Simulation summary

compound; space group; case; functional; theoretical electronic band gap [eV]
CsCaSbCl6 (11-20); P312, #149; film thickness 3.5 Å; PBEsol+D3(BJ); 2.5
MgPSe3; R-3, #148; 2D slab, 2-layer-thick film; HSE06+D3; 3.1